Calculations on gaseous CoCp(py)⁺ (quartet, cation of: (cyclopentadienyl)(pyridine)cobalt) with PBE0-D3(BJ)//ωB97X-D3(BJ) (remark: the doublet is spin-contaminated, so the true gap may differ much) yield an electronic energy difference E(doublet) − E(quartet) of 0.52 eV.
With PBE0-D3(BJ)//ωB97X-D3(BJ), we obtain for gaseous Cr(CO)4(PH3)⁺ (quartet, cation of: tetracarbonyl(phosphine)chromium) (remark: a ground state's spin is unsure) an electronic energy difference E(doublet) − E(quartet) of 0.12 eV.
With r2SCAN-D4//ωB97X-D3(BJ), we obtain for gaseous CoCp(PMe3)⁺ (quartet, cation of: (cyclopentadienyl)(trimethylphosphine)cobalt) (remark: the doublet is spin-contaminated, so the true gap may differ much) an electronic energy difference E(doublet) − E(quartet) of 0.22 eV.